Relaxed structures from a DFT study of these cases:
- an N vacancy with added H near the interface of Si3N4 on the polar faces of Al0.25Ga0.75N
- an N vacancy near the interface of Si3N4 on the polar faces of Al0.25Ga0.75N

They can include metastable forms and reference structures, such as a clean host or a free molecule. Learned potentials proposed many of the starting structures, and made any amorphous part.

A periodic cell (Al20Ga55H22N145Si50, charge +2), relaxed in HSE06:
292
Lattice="11.4786 0 0 -0.4415 11.4701 0 -0.3003 -0.2072 23.7841" pbc="T T T"
H 7.313 10.305 0.031
N 10.199 1.2 0.48
N 0.04 6.632 0.538
N 9.175 4.409 0.684
N 6.994 1.979 0.816
N 3.833 2.714 0.837
N 0.752 3.524 0.841
N 6.09 5.026 0.771
N 10.566 9.68 0.84
N 4.307 11.075 0.777
N 8.309 7.371 0.932
N 5.248 8.041 0.929
N 2.126 8.899 0.858
N 1.639 0.415 0.973
N 3.101 5.807 0.987
N 7.476 10.417 1.02
Ga 8.748 2.498 1.244
Ga 10.143 7.857 1.34
Al 9.256 10.969 1.327
Ga 6.541 0.27 1.424
Ga 3.367 0.893 1.438
Al 0.407 1.679 1.357
Ga 5.688 3.191 1.4
Ga 10.953 4.873 1.398
Ga 7.835 5.571 1.447
Ga 1.787 7.051 1.379
Al 0.841 10.188 1.431
Ga 2.579 4.091 1.46
Al 4.768 6.268 1.462
Ga 3.905 9.328 1.502
Ga 6.991 8.628 1.555
N 0.361 1.756 3.279
N 8.798 2.514 3.262
N 10.968 4.847 3.319
N 10.105 7.838 3.308
N 0.863 10.073 3.344
N 9.233 10.933 3.252
N 6.533 0.199 3.38
N 3.5 0.952 3.39
N 5.666 3.319 3.366
N 2.579 4.05 3.412
N 7.831 5.545 3.379
N 4.834 6.327 3.389
N 1.733 7.111 3.385
N 3.903 9.318 3.433
N 6.955 8.609 3.469
Ga 1.691 0.446 3.908
Ga 10.103 1.241 3.939
Ga 7.003 2.009 3.918
Ga 9.208 4.284 3.95
Al 3.045 5.826 3.91
Ga 10.551 9.642 3.937
Ga 3.907 2.751 3.985
Ga 0.807 3.518 3.961
Al 6.094 5.052 3.977
Ga -0.031 6.607 3.997
Ga 8.336 7.338 3.98
Al 5.222 8.076 4.02
Al 2.144 8.852 3.999
Ga 7.458 10.43 3.972
Ga 4.35 11.14 4.034
N 1.7 0.456 5.895
N 10.105 1.223 5.901
N 6.996 1.95 5.905
N 3.901 2.746 5.935
N 0.782 3.54 5.925
N 9.258 4.297 5.916
N 6.117 5.037 5.875
N 3.004 5.839 5.851
N 8.341 7.354 5.935
N 5.204 8.125 5.912
N 2.172 8.849 5.909
N 10.54 9.639 5.905
N 7.429 10.443 5.939
N -0.031 6.56 5.966
N 4.375 11.125 5.994
Al 6.553 0.207 6.523
Ga 0.394 1.733 6.546
Ga 8.767 2.49 6.5
Ga 5.674 3.246 6.519
Ga 2.578 4.047 6.51
Al 10.994 4.795 6.515
Ga 7.881 5.552 6.488
Ga 4.776 6.313 6.503
Al 1.731 7.091 6.483
Ga 10.111 7.866 6.543
Ga 6.986 8.635 6.503
Al 3.901 9.363 6.518
Ga 0.841 10.144 6.538
Ga 9.219 10.915 6.534
Ga 3.459 0.96 6.554
N 6.548 0.203 8.439
N 11.009 4.785 8.423
N 1.736 7.092 8.386
N 3.932 9.322 8.419
N 3.433 0.995 8.529
N 0.428 1.694 8.531
N 8.766 2.494 8.457
N 5.642 3.272 8.49
N 2.624 4.004 8.484
N 7.839 5.547 8.46
N 4.833 6.306 8.476
N 10.087 7.898 8.539
N 6.962 8.608 8.491
N 0.853 10.185 8.526
N 9.22 10.913 8.498
Ga 9.226 4.289 8.994
Al 6.1 5.016 9.027
Ga -0.02 6.591 9.002
Ga 8.304 7.34 9.033
Al 5.217 8.076 9.014
Ga 10.101 1.233 9.098
Ga 6.988 1.988 9.075
Al 3.907 2.751 9.092
Ga 0.864 3.503 9.115
Ga 3.032 5.806 9.081
Ga 2.162 8.856 9.099
Ga 7.442 10.411 9.069
Ga 4.318 11.129 9.051
Al 1.73 0.45 9.159
Ga 10.569 9.708 9.173
N 9.214 4.343 10.938
N 6.163 5.001 10.932
N 0.008 6.637 10.94
N 5.217 8.064 10.914
N 10.073 1.301 11.049
N 3.922 2.769 11.001
N 2.99 5.837 11.044
N 7.461 10.37 11.045
N 4.278 11.037 10.999
N 1.705 0.457 11.095
N 7.051 1.962 11.055
N 0.836 3.496 11.125
N 2.186 8.803 11.077
N 10.567 9.777 11.208
Ga 7.91 5.712 11.371
Ga 10.998 4.854 11.503
Ga 6.951 8.593 11.535
Ga 6.473 0.152 11.589
Al 0.363 1.709 11.644
Al 8.785 2.583 11.552
Ga 5.69 3.213 11.623
Ga 4.805 6.247 11.554
Ga 10.286 7.954 11.621
Al 3.93 9.264 11.592
Ga 3.5 0.969 11.694
Al 1.709 7.068 11.677
Ga 2.62 4.05 11.781
Ga 9.134 11.047 11.774
Ga 0.992 10.143 11.879
H 0.229 1.509 13.22
H 3.767 1.127 13.286
N 6.094 -0.011 13.417
N 8.918 2.95 13.363
N 10.764 5.214 13.426
N 8.07 5.801 13.441
N 6.977 8.252 13.406
N 5.132 6.052 13.461
N 1.375 7.161 13.54
N 9.979 7.789 13.454
N 4.048 8.66 13.542
N 5.563 3.122 13.721
N 2.947 4.314 13.656
H 7.082 5.606 13.664
N 9.021 0.004 13.804
N 1.57 9.836 13.815
H -0.064 4.531 13.875
Si 9.18 4.537 13.905
H 4.263 9.591 13.938
H 6.536 3.325 13.965
Si 8.409 7.518 14.022
Si 5.467 7.613 14.047
Si -0.208 6.826 14.129
Si 4.544 4.624 14.229
H 0.441 2.662 14.294
Si 2.368 8.351 14.327
Si 5.569 1.322 14.434
H 9.323 10.997 14.368
Si 6.95 11.203 14.492
Si 8.828 1.725 14.56
N 0.531 3.428 14.971
N 7.245 1.396 15.121
Si 2.161 3.922 15.123
Si 0.892 10.618 15.112
N 1.51 0.821 15.368
N 10.666 10.656 15.525
N 9.186 4.342 15.568
N 10.093 1.854 15.743
N 3.355 2.754 15.691
N 5.688 7.667 15.743
N 8.462 7.891 15.705
N 4.641 0.471 15.757
N 6.58 10.186 15.781
N 4.699 4.837 15.947
N -0.405 6.796 15.856
Si 10.604 3.47 16.018
N 2.802 8.05 15.998
Si -0.112 0.815 16.136
Si 3.008 1.194 16.14
H 9.042 5.129 16.187
N 1.935 5.267 16.247
Si 7.02 8.611 16.312
Si 4.364 7.935 16.75
N 1.278 10.028 16.739
Si 4.518 3.344 16.845
Si 9.803 7.599 16.765
Si 5.257 10.878 16.784
H 6.403 2.062 16.929
Si 0.482 5.755 17.013
Si 3.429 5.4 17.061
Si -0.371 10.211 17.153
N 4.233 9.58 17.366
N 11.048 4.226 17.453
Si 2.5 9.171 17.454
N 5.669 2.357 17.573
H 6.804 6.059 17.695
N 2.578 1.369 17.78
N 10.291 8.927 17.787
N -0.158 0.327 17.851
N 9.389 6.437 17.933
N 4.05 6.709 17.945
N 6.826 0.128 18.028
N 7.074 8.776 18.011
N 3.478 4.01 18.052
H 2.045 0.624 18.198
N 0.59 6.76 18.429
H 8.693 2.16 18.632
Si 7.919 6 18.655
Si 7.355 10.375 18.739
Si 2.668 2.734 18.803
Si 10.05 3.897 18.909
Si 5.879 1.289 19.017
N 9.648 2.219 18.968
N 8.35 4.438 19.199
Si 10.559 6.52 19.229
N 2.099 8.853 19.18
Si 10.357 0.695 19.281
N 8.968 10.684 19.347
Si 10.096 9.307 19.496
Si 6.493 8.131 19.582
Si 4.267 6.285 19.678
N 4.97 -0.067 19.81
N 1.301 3.036 19.83
Si 1.593 7.273 19.787
N 10.931 4.985 19.922
N 3.83 2.289 19.962
N 5.415 4.911 20.024
N 2.553 5.868 20.114
N 7.49 6.866 20.102
N 4.884 7.933 20.117
N 6.398 2.492 20.221
N 9.882 7.78 20.164
N 6.634 9.76 20.174
Si 7.1 4.063 20.301
N 2.132 0.327 20.353
N -0.034 9.898 20.434
Si 1.711 10.071 20.427
Si 1.123 4.664 20.472
Si 4.892 3.371 20.616
Si 3.766 0.731 20.659
Si 4.774 9.746 20.658
Si 1.122 1.604 20.912
N 10.983 0.938 20.998
H -0.391 10.71 20.953
Si 8.685 7.377 21.327
H 0.14 8.225 21.345
N 0.685 7.365 21.391
N 3.131 9.895 21.519
Si 7.254 10.096 21.776
N 8.369 0.279 22.023
N 7.343 4.328 22.037
N 0.768 4.832 22.183
N 9.541 6.032 22.213
N 8.192 8.745 22.178
H 7.562 0.832 22.33
N 4.061 0.942 22.334
N 4.502 3.645 22.269
N 5.523 10.15 22.257
Si 9.806 1.255 22.383
N 1.663 2.299 22.399
N 10.105 3.035 22.387
H 5.46 6.141 22.4
Si -0.173 6.241 22.496
Si 8.954 4.406 22.693
Si 5.758 4.751 22.799
Si 4.046 10.83 22.81
Si 3.418 2.414 22.9
Si 0.364 3.351 22.9
H 1.895 8.683 23.622
H 10.22 9.457 23.602
H 7.954 7.326 23.707
H 4.979 7.885 23.693

A periodic cell (Al20Ga55H22N145Si50, charge +1, net moment 1 μB), relaxed in HSE06:
292
Lattice="11.4786 0 0 -0.4415 11.4701 0 -0.3003 -0.2072 23.7841" pbc="T T T"
H 7.304 10.306 0.025
N 10.196 1.196 0.475
N 0.036 6.629 0.537
N 9.172 4.406 0.68
N 6.989 1.975 0.806
N 3.829 2.711 0.833
N 0.748 3.519 0.837
N 6.086 5.023 0.768
N 10.559 9.676 0.837
N 4.303 11.07 0.771
N 8.303 7.368 0.925
N 5.241 8.038 0.922
N 2.119 8.896 0.857
N 1.632 0.41 0.965
N 3.095 5.804 0.973
N 7.471 10.414 1.013
Ga 8.741 2.493 1.243
Ga 10.137 7.854 1.341
Al 9.25 10.964 1.329
Ga 6.537 0.267 1.425
Ga 3.36 0.888 1.436
Al 0.402 1.675 1.358
Ga 5.684 3.186 1.399
Ga 10.95 4.869 1.398
Ga 7.831 5.569 1.446
Ga 1.782 7.047 1.384
Al 0.833 10.184 1.434
Ga 2.576 4.09 1.46
Al 4.76 6.265 1.46
Ga 3.897 9.325 1.502
Ga 6.985 8.626 1.552
N 9.224 10.928 3.25
N 0.353 1.752 3.276
N 8.789 2.51 3.255
N 10.96 4.845 3.315
N 10.095 7.835 3.304
N 0.852 10.069 3.344
N 6.525 0.195 3.376
N 3.49 0.948 3.385
N 5.656 3.315 3.359
N 2.569 4.049 3.408
N 7.821 5.541 3.372
N 4.821 6.324 3.383
N 1.722 7.108 3.383
N 3.893 9.314 3.429
N 6.945 8.606 3.461
Ga 1.681 0.442 3.916
Ga 10.094 1.236 3.943
Ga 6.994 2.005 3.922
Al 3.033 5.825 3.92
Ga 10.54 9.635 3.947
Ga 3.897 2.748 3.985
Ga 0.797 3.517 3.965
Ga 9.199 4.28 3.951
Al 6.082 5.048 3.975
Ga -0.044 6.606 4.006
Ga 8.325 7.334 3.983
Al 5.213 8.073 4.022
Al 2.133 8.849 4.005
Ga 7.449 10.425 3.978
Ga 4.341 11.137 4.036
N 1.686 0.452 5.895
N 10.093 1.219 5.899
N 6.983 1.947 5.898
N 3.886 2.743 5.929
N 0.767 3.541 5.924
N 9.247 4.293 5.906
N 6.097 5.033 5.863
N 2.986 5.84 5.854
N 8.325 7.347 5.924
N 5.193 8.122 5.908
N 2.159 8.847 5.91
N 10.525 9.63 5.91
N 7.419 10.438 5.938
N -0.05 6.562 5.966
N 4.364 11.122 5.989
Al 6.544 0.203 6.527
Ga 8.754 2.49 6.504
Ga 5.661 3.244 6.522
Ga 2.563 4.046 6.516
Al 10.977 4.798 6.525
Ga 7.863 5.548 6.492
Ga 4.763 6.311 6.51
Al 1.71 7.091 6.496
Ga 6.978 8.626 6.521
Al 3.891 9.358 6.525
Ga 9.208 10.911 6.545
Ga 3.447 0.956 6.557
Ga 0.381 1.733 6.552
Ga 10.08 7.86 6.574
Ga 0.825 10.139 6.551
N 6.537 0.203 8.435
N 10.988 4.793 8.428
N 7.807 5.523 8.432
N 1.707 7.097 8.393
N 3.92 9.321 8.419
N 3.421 0.991 8.523
N 0.416 1.699 8.528
N 8.751 2.493 8.451
N 5.62 3.262 8.482
N 2.606 4.004 8.482
N 4.812 6.306 8.473
N 6.948 8.605 8.487
N 0.836 10.184 8.533
N 9.212 10.914 8.502
N 10.038 7.891 8.556
Ga 9.195 4.296 9.004
Al 6.076 5.008 9.036
Ga -0.054 6.606 9.034
Al 5.212 8.075 9.029
Ga 10.087 1.239 9.098
Ga 6.974 1.988 9.082
Al 3.889 2.748 9.094
Ga 0.842 3.513 9.122
Ga 3.009 5.81 9.084
Ga 8.241 7.299 9.139
Ga 2.152 8.857 9.109
Ga 7.43 10.404 9.075
Ga 4.31 11.128 9.056
Al 1.718 0.455 9.164
Ga 10.551 9.702 9.202
N 9.184 4.353 10.935
N 6.079 4.959 10.93
N 5.233 8.073 10.918
N 10.064 1.325 11.041
N 3.891 2.764 10.997
N 2.951 5.849 11.036
N -0.04 6.683 10.972
N 7.454 10.379 11.04
N 4.274 11.046 11.001
N 1.708 0.482 11.093
N 7.038 1.965 11.057
N 0.81 3.516 11.125
N 2.196 8.817 11.084
N 10.612 9.838 11.254
Ga 7.808 5.67 11.449
Ga 10.966 4.888 11.495
Ga 4.775 6.261 11.547
Ga 10.075 8 11.537
Ga 7.058 8.528 11.5
Ga 6.476 0.143 11.587
Al 0.353 1.724 11.639
Al 8.774 2.601 11.552
Ga 5.657 3.202 11.627
Al 3.952 9.266 11.592
Ga 3.494 0.976 11.695
Al 1.674 7.091 11.67
Ga 9.134 11.064 11.742
Ga 2.6 4.062 11.776
Ga 0.995 10.16 11.864
H 0.224 1.516 13.217
H 3.774 1.132 13.288
N 6.099 0.009 13.42
N 8.942 2.976 13.357
N 10.824 5.233 13.436
N 8.184 5.846 13.368
N 5.036 6.098 13.446
N 6.999 8.273 13.405
N 4.078 8.698 13.548
N 1.434 7.161 13.557
N 10.063 7.883 13.56
N 5.564 3.137 13.72
N 2.95 4.292 13.654
N 9.018 0.033 13.794
N 1.583 9.832 13.821
H 6.536 3.376 13.937
H 0.001 4.548 13.861
Si 9.178 4.591 13.877
H 10.263 8.819 13.921
H 4.302 9.632 13.929
Si 8.368 7.42 14.011
Si 5.492 7.615 14.022
Si 4.552 4.652 14.209
Si -0.114 6.782 14.159
H 0.448 2.663 14.284
Si 2.419 8.365 14.321
Si 5.579 1.347 14.429
H 9.323 11.042 14.357
Si 8.829 1.757 14.548
Si 6.957 11.22 14.487
N 0.548 3.413 14.979
N 7.251 1.414 15.126
Si 2.177 3.908 15.119
Si 0.925 10.618 15.118
N 1.522 0.818 15.376
N 9.208 4.355 15.547
N 10.687 10.635 15.51
N 10.097 1.852 15.74
N 3.369 2.747 15.699
N 5.707 7.67 15.732
N 8.479 7.874 15.695
N 4.654 0.472 15.762
N 6.603 10.195 15.78
N 4.702 4.839 15.939
N -0.373 6.784 15.876
Si 10.611 3.473 16
N 2.823 8.051 16.003
Si -0.108 0.81 16.121
Si 3.023 1.19 16.145
H 9.038 5.124 16.18
N 1.944 5.255 16.251
Si 7.039 8.61 16.294
Si 4.389 7.933 16.741
N 1.297 10.029 16.749
Si 4.533 3.349 16.837
Si 9.812 7.58 16.761
Si 5.273 10.879 16.776
H 6.411 2.06 16.922
Si 0.496 5.735 17.028
Si 3.442 5.401 17.052
Si -0.356 10.201 17.148
N 4.255 9.579 17.37
N 11.052 4.213 17.452
Si 2.523 9.164 17.451
N 5.683 2.361 17.574
H 6.813 6.053 17.689
N -0.158 0.316 17.837
N 2.586 1.367 17.785
N 10.305 8.916 17.78
N 9.399 6.429 17.937
N 4.064 6.708 17.943
N 6.842 0.129 18.028
N 7.087 8.774 18.001
N 3.495 4.012 18.052
H 2.045 0.626 18.2
N 0.601 6.746 18.442
H 8.729 2.142 18.543
Si 7.927 5.993 18.651
Si 7.366 10.37 18.731
Si 2.678 2.738 18.798
Si 10.056 3.887 18.904
Si 5.895 1.288 19.011
N 9.648 2.208 18.966
N 8.354 4.431 19.197
Si 10.566 6.511 19.233
N 2.112 8.846 19.179
Si 10.363 0.686 19.272
N 8.978 10.674 19.343
Si 10.106 9.299 19.487
Si 6.502 8.129 19.569
Si 4.277 6.282 19.671
N 4.978 -0.064 19.806
N 1.307 3.035 19.825
Si 1.604 7.268 19.792
N 10.933 4.973 19.924
N 3.828 2.292 19.968
N 5.423 4.908 20.025
N 2.565 5.865 20.12
N 7.497 6.863 20.096
N 4.894 7.93 20.114
N 6.401 2.488 20.223
N 9.892 7.775 20.164
N 6.64 9.757 20.166
Si 7.105 4.058 20.298
N 2.139 0.323 20.352
N -0.025 9.893 20.425
Si 1.721 10.067 20.42
Si 1.127 4.659 20.471
Si 4.897 3.369 20.615
Si 3.772 0.732 20.653
Si 4.782 9.744 20.651
Si 1.128 1.601 20.905
H -0.383 10.705 20.943
N 10.989 0.936 20.99
Si 8.69 7.373 21.322
H 0.146 8.22 21.346
N 0.692 7.361 21.395
N 3.139 9.891 21.513
Si 7.26 10.092 21.768
N 8.374 0.275 22.015
N 7.345 4.325 22.035
N 0.77 4.827 22.182
N 9.544 6.028 22.209
N 8.197 8.742 22.172
H 7.568 0.826 22.324
N 4.065 0.939 22.33
N 4.505 3.642 22.268
N 5.529 10.149 22.25
Si 9.809 1.252 22.379
N 1.665 2.295 22.394
N 10.106 3.031 22.383
H 5.46 6.137 22.395
Si -0.17 6.237 22.498
Si 8.955 4.402 22.691
Si 5.759 4.748 22.797
Si 4.05 10.826 22.806
Si 3.419 2.41 22.897
Si 0.365 3.347 22.898
H 1.885 8.678 23.621
H 10.213 9.453 23.599
H 7.949 7.323 23.7
H 4.971 7.881 23.687

A periodic cell (Al20Ga55H22N145Si50), relaxed in HSE06:
292
Lattice="11.4786 0 0 -0.4415 11.4701 0 -0.3003 -0.2072 23.7841" pbc="T T T"
H 7.307 10.295 0.02
N 10.193 1.189 0.473
N 0.033 6.623 0.534
N 9.168 4.4 0.676
N 6.986 1.965 0.797
N 3.823 2.704 0.828
N 0.745 3.513 0.833
N 6.082 5.016 0.764
N 10.556 9.669 0.835
N 4.299 11.063 0.767
N 8.299 7.362 0.92
N 5.237 8.032 0.916
N 2.114 8.889 0.856
N 1.628 0.402 0.961
N 3.089 5.798 0.963
N 7.469 10.406 1.009
Ga 8.738 2.485 1.238
Ga 10.133 7.847 1.34
Al 9.247 10.956 1.329
Ga 6.534 0.258 1.421
Ga 3.356 0.881 1.433
Al 0.399 1.668 1.356
Ga 5.681 3.177 1.39
Ga 10.947 4.864 1.394
Ga 7.827 5.562 1.442
Ga 1.777 7.04 1.384
Al 0.828 10.177 1.435
Ga 2.572 4.085 1.457
Al 4.753 6.259 1.454
Ga 6.981 8.618 1.549
Ga 3.893 9.318 1.5
N 8.786 2.496 3.245
N 9.221 10.916 3.249
N 0.35 1.744 3.272
N 5.651 3.302 3.347
N 10.958 4.839 3.308
N 10.09 7.826 3.299
N 0.846 10.06 3.343
N 6.522 0.183 3.37
N 3.484 0.938 3.38
N 2.565 4.043 3.403
N 7.816 5.53 3.364
N 4.813 6.318 3.374
N 1.716 7.1 3.381
N 3.888 9.305 3.426
N 6.94 8.596 3.455
Ga 1.677 0.432 3.918
Ga 10.091 1.224 3.941
Ga 6.99 1.994 3.918
Ga 9.197 4.268 3.941
Al 3.027 5.818 3.924
Ga 3.892 2.739 3.982
Ga 0.793 3.51 3.965
Al 6.072 5.038 3.963
Ga -0.052 6.6 4.011
Ga 8.321 7.325 3.984
Al 5.21 8.064 4.023
Al 2.129 8.839 4.007
Ga 10.535 9.622 3.955
Ga 7.445 10.412 3.983
Ga 4.337 11.127 4.035
N 6.078 5.018 5.84
N 1.681 0.441 5.893
N 10.092 1.203 5.893
N 6.979 1.934 5.889
N 3.877 2.731 5.921
N 0.763 3.532 5.92
N 9.25 4.273 5.885
N 2.978 5.833 5.852
N 8.318 7.33 5.916
N 5.191 8.113 5.905
N 2.156 8.837 5.909
N 10.519 9.612 5.915
N 7.416 10.422 5.939
N -0.06 6.557 5.968
N 4.36 11.111 5.985
Al 6.541 0.189 6.529
Ga 8.753 2.476 6.499
Ga 5.654 3.232 6.516
Ga 2.558 4.037 6.518
Al 10.971 4.791 6.524
Ga 7.853 5.52 6.467
Ga 4.759 6.302 6.51
Al 1.7 7.083 6.503
Ga 6.979 8.605 6.541
Al 3.889 9.347 6.528
Ga 3.443 0.946 6.558
Ga 0.377 1.724 6.555
Ga 10.059 7.845 6.606
Ga 0.819 10.127 6.558
Ga 9.205 10.896 6.553
N 6.535 0.189 8.431
N 8.752 2.466 8.437
N 10.984 4.79 8.421
N 7.785 5.449 8.367
N 1.697 7.092 8.397
N 3.919 9.312 8.42
N 3.417 0.982 8.518
N 0.414 1.694 8.527
N 5.607 3.24 8.468
N 2.602 3.999 8.479
N 4.808 6.299 8.47
N 6.955 8.578 8.498
N 0.834 10.177 8.532
N 9.213 10.899 8.506
N 10.004 7.875 8.582
Ga 9.189 4.275 8.995
Al 6.07 4.984 9.023
Ga -0.076 6.61 9.047
Al 5.218 8.069 9.034
Ga 10.085 1.223 9.105
Ga 6.973 1.978 9.075
Al 3.883 2.741 9.095
Ga 0.834 3.515 9.126
Ga 3.004 5.808 9.088
Ga 2.149 8.852 9.117
Ga 7.43 10.384 9.078
Ga 4.309 11.121 9.06
Al 1.715 0.45 9.166
Ga 8.198 7.19 9.207
Ga 10.548 9.681 9.217
N 9.2 4.318 10.915
N 6.077 4.955 10.912
N 5.232 8.084 10.925
N 10.071 1.322 11.043
N 7.036 1.981 11.047
N 3.895 2.772 10.995
N 2.96 5.854 11.037
N -0.038 6.703 10.977
N 7.443 10.437 11.039
N 4.275 11.051 11.003
N 1.727 0.509 11.089
N 0.813 3.529 11.12
N 2.198 8.823 11.087
N 10.673 9.899 11.24
Ga 7.839 5.71 11.365
H 8.741 8.327 11.362
Ga 10.953 4.899 11.507
Ga 4.794 6.255 11.547
Ga 6.471 0.181 11.585
Al 0.357 1.737 11.636
Al 8.78 2.599 11.551
Ga 5.663 3.222 11.621
Ga 6.987 8.642 11.573
Al 3.945 9.272 11.604
Ga 3.504 0.993 11.698
Al 1.685 7.089 11.685
Ga 10.294 8.095 11.74
Ga 2.601 4.068 11.777
Ga 9.15 11.065 11.761
Ga 1.029 10.198 11.88
H 0.239 1.524 13.214
H 3.776 1.14 13.29
N 8.148 5.841 13.324
N 6.105 0.014 13.418
N 8.935 2.968 13.355
N 10.823 5.217 13.435
N 5.029 6.094 13.448
N 6.998 8.276 13.427
N 1.419 7.17 13.558
N 10.063 7.864 13.579
N 4.078 8.692 13.553
N 5.57 3.136 13.723
N 2.95 4.284 13.657
N 9.026 0.025 13.798
Si 9.157 4.604 13.847
N 1.609 9.86 13.823
H 6.542 3.384 13.932
H -0.004 4.537 13.852
H 4.298 9.622 13.943
Si 8.436 7.433 13.974
Si 5.5 7.604 14.029
Si -0.173 6.833 14.146
Si 4.553 4.648 14.21
H 0.448 2.664 14.294
Si 2.406 8.366 14.317
Si 5.594 1.349 14.433
H 9.327 11.013 14.354
Si 8.834 1.754 14.546
Si 6.964 11.21 14.486
N 0.551 3.404 14.998
N 7.257 1.404 15.133
Si 2.174 3.909 15.122
Si 0.904 10.621 15.111
N 1.525 0.822 15.378
N 9.194 4.367 15.526
N 10.676 10.67 15.523
N 10.09 1.864 15.749
N 3.371 2.748 15.703
N 5.694 7.663 15.74
N 8.462 7.837 15.699
N 4.66 0.474 15.762
N 6.6 10.185 15.779
N 4.703 4.838 15.942
N -0.373 6.777 15.883
Si 10.594 3.491 15.989
N 2.814 8.054 16.005
Si -0.104 0.831 16.128
Si 3.026 1.188 16.14
H 9.022 5.145 16.147
N 1.945 5.251 16.26
Si 7.042 8.591 16.282
Si 9.808 7.579 16.742
Si 4.379 7.936 16.742
N 1.282 10.031 16.746
Si 4.536 3.348 16.837
Si 5.273 10.872 16.768
H 6.41 2.054 16.917
Si 0.49 5.741 17.018
Si 3.443 5.397 17.054
Si -0.371 10.212 17.142
N 11.037 4.217 17.45
Si 2.51 9.168 17.441
N 4.247 9.582 17.372
N 5.688 2.361 17.574
H 6.806 6.058 17.691
N -0.155 0.328 17.849
N 2.595 1.361 17.786
N 10.298 8.92 17.776
N 9.397 6.438 17.941
N 4.06 6.707 17.945
N 6.843 0.125 18.026
N 7.082 8.771 17.997
N 3.501 4.01 18.059
H 2.034 0.627 18.187
N 0.6 6.742 18.446
H 8.733 2.141 18.522
Si 7.926 5.998 18.644
Si 7.366 10.364 18.724
Si 2.676 2.735 18.794
Si 10.049 3.89 18.896
Si 5.902 1.284 19.005
N 9.637 2.21 18.978
N 8.347 4.434 19.192
Si 10.562 6.512 19.227
N 2.109 8.845 19.177
Si 10.358 0.689 19.271
N 8.975 10.673 19.345
Si 10.106 9.298 19.477
Si 6.499 8.128 19.562
Si 4.271 6.282 19.668
N 4.979 -0.061 19.806
N 1.3 3.033 19.819
Si 1.6 7.267 19.788
N 10.925 4.973 19.924
N 3.812 2.296 19.98
N 5.419 4.909 20.029
N 2.562 5.864 20.123
N 7.494 6.864 20.096
N 4.893 7.93 20.114
N 6.394 2.489 20.22
N 9.893 7.777 20.166
N 6.638 9.756 20.163
Si 7.099 4.06 20.291
N 2.137 0.32 20.352
N -0.027 9.891 20.424
Si 1.717 10.064 20.414
Si 1.119 4.658 20.464
Si 4.892 3.369 20.612
Si 4.781 9.743 20.645
Si 3.77 0.732 20.651
Si 1.125 1.6 20.899
H -0.386 10.702 20.942
N 10.986 0.935 20.992
Si 8.688 7.374 21.316
H 0.143 8.219 21.348
N 0.691 7.361 21.4
N 3.138 9.889 21.509
Si 7.257 10.09 21.764
N 8.37 0.272 22.015
N 7.342 4.323 22.031
N 0.766 4.824 22.178
N 9.54 6.026 22.209
N 8.194 8.74 22.173
N 5.527 10.147 22.248
H 7.566 0.821 22.336
N 4.062 0.935 22.33
N 4.503 3.638 22.268
Si 9.808 1.248 22.375
N 1.662 2.293 22.39
N 10.103 3.028 22.382
H 5.456 6.135 22.396
Si -0.173 6.235 22.494
Si 8.952 4.4 22.687
Si 5.757 4.745 22.793
Si 4.047 10.822 22.801
Si 3.415 2.406 22.892
Si 0.362 3.343 22.893
H 1.878 8.671 23.62
H 10.209 9.447 23.597
H 7.947 7.318 23.695
H 4.968 7.877 23.681
